First-principles data

DFT (PBE) gives Hg3Sb (Fm-3m) an average DOS within approximately ±0.2 eV of the Fermi level of 0.519 states/eV per atom and a Fermi-surface average of v$_F$ of 7.273 10⁵ m/s.
WC gives a nanosheet of Br1 O1 V1 (in the TiOBr lattice) an average DOS within approximately ±0.2 eV of the Fermi level of 0.879 states/eV per atom, a near-E$_F$ spin polarization of 99.81 % and a largest on-site spin moment of 1.800 μB.
DFT (r2SCAN) gives rhombohedral B1 Mn1 O3 (R$\bar{3}$c) an average DOS within approximately ±0.2 eV of the Fermi level of 0.224 states/eV per atom, a near-E$_F$ spin polarization of 100 % and a largest on-site spin moment of 3.859 μB.
LAK gives tetragonal Cr1 Mo1 O6 (P4/mmm) an average DOS within approximately ±0.2 eV of the Fermi level of 0.426 states/eV per atom.
DFT (PBEsol) gives NbMoPt6 (P-6m2) (on the lattice of NbMoCo6) an average DOS within approximately ±0.2 eV of the Fermi level of 0.694 states/eV per atom.
r²SCAN+rVV10 gives MnP-type PdGe (Pnma) (-1.5% uniaxial strain along [001]) (remark: doubtful: the k-mesh, or the interpolation on it, may be too coarse) an average DOS within approximately ±0.2 eV of the Fermi level of 0.229 states/eV per atom.
DFT (r2SCAN) gives hexagonal Nb1 P1 (P6$_3$/mmc) an average DOS within approximately ±0.2 eV of the Fermi level of 0.644 states/eV per atom and a Fermi-surface average of v$_F$ of 3.721 10⁵ m/s.
DFT (PBE) gives rhombohedral Cu3 Rh1 (R$\bar{3}$m) (in the NiCu$_3$ lattice) an average DOS within approximately ±0.2 eV of the Fermi level of 0.639 states/eV per atom and a Fermi-surface average of v$_F$ of 4.441 10⁵ m/s.
rev-vdW-DF2 gives monoclinic Ge1 Pd2 Si1 (P2$_1$) (ε$_{biax}$ = -0.8% in the (001) plane) an average DOS within approximately ±0.2 eV of the Fermi level of 0.284 states/eV per atom.
DFT (LDA) predicts that monoclinic Hf1 N4 Zr3 (C2/m) (+2.4% uniaxial strain parallel to [010]) has an average DOS within approximately ±0.2 eV of the Fermi level of 0.321 states/eV per atom.
DFT (PBEsol) gives half-Heusler NbCoSb (remark: doubtful: the average over energy may be far from the value at the Fermi level itself, and can even change the other way) an average DOS within approximately ±0.2 eV of the Fermi level of 1.533 states/eV per atom.
BLYP predicts that Ni2PdIn3 (Cmmm) (+1% biaxial strain in the (001) plane) has an average DOS within approximately ±0.2 eV of the Fermi level of 0.525 states/eV per atom.
PBEsol+SOC predicts that monoclinic B1 In1 Sb2 (Cm) has an average DOS within approximately ±0.2 eV of the Fermi level of 0.444 states/eV per atom.
DFT (PBEsol) gives trigonal Mn1 Pd1 (P$\bar{3}$m1) (remark: doubtful) an average DOS within approximately ±0.2 eV of the Fermi level of 1.167 states/eV per atom and a Fermi-surface average of v$_F$ of 3.130 10⁵ m/s.
DFT (LDA) predicts that trigonal Al2 Ge2 Te5 (P$\bar{3}$m1) (biaxially strained by +2.4% in the (0001) plane, cell otherwise fixed) (remark: doubtful) has an average DOS within approximately ±0.2 eV of the Fermi level of 0.130 states/eV per atom.
Experimentally, MnSi (P213) has an ordered moment of 0.4 μB (B20, for Mn, approximate, low-temperature helical phase). DFT (r2SCAN) gives B20 MnSi an average DOS within approximately ±0.2 eV of the Fermi level of 0.391 states/eV per atom, a near-E$_F$ spin polarization of -5.00 % and a largest on-site spin moment of 2.156 μB.
DFT (PBEsol) gives tetragonal Al4 Nb1 Ru5 (P4/m) (shear strain of +4.5% between the [110] and [001] directions) an average DOS within approximately ±0.2 eV of the Fermi level of 0.572 states/eV per atom, an E$_{strain}$ of 10.73 meV atom⁻¹ and a shear stress component of 5.563 GPa.
DFT (r2SCAN) predicts that W2N (P-31m) (on the lattice of Nb2N) has an average DOS within approximately ±0.2 eV of the Fermi level of 0.565 states/eV per atom.
DFT (PBE) gives orthorhombic Au3 Cu3 Sn2 (Pmm2) an average DOS within approximately ±0.2 eV of the Fermi level of 0.272 states/eV per atom.
DFT (PBEsol) gives orthorhombic Ir1 O4 Ta1 (Cmmm) an average DOS within approximately ±0.2 eV of the Fermi level of 0.259 states/eV per atom.
DFT (r2SCAN) predicts that cubic Fe1 La1 S3 (Pm$\bar{3}$m) has an average DOS within approximately ±0.2 eV of the Fermi level of 0.554 states/eV per atom, a near-E$_F$ spin polarization of -61.25 % and a largest on-site spin moment of 2.900 μB.
DFT (PBEsol) gives rhombohedral Pt1 Rh1 (R$\bar{3}$m) (shear strain of +2.4% between the [1$\bar{1}$00] and [11$\bar{2}$0] directions) an average DOS within approximately ±0.2 eV of the Fermi level of 1.674 states/eV per atom, a Fermi-surface average of v$_F$ of 4.349 10⁵ m/s, an E$_{strain}$ of 2.788 meV atom⁻¹ and a shear stress component of 2.670 GPa.
r²SCAN+rVV10 predicts that VMoS3Se (P3m1) (on the lattice of TaMoS3Se) has an average DOS within approximately ±0.2 eV of the Fermi level of 0.096 states/eV per atom, a near-E$_F$ spin polarization of -40.30 % and a largest on-site spin moment of 0.921 μB.
PW91 predicts that a nanosheet of Cu1 O2 Sn1 (remark: doubtful) has an average DOS within approximately ±0.2 eV of the Fermi level of 0.229 states/eV per atom.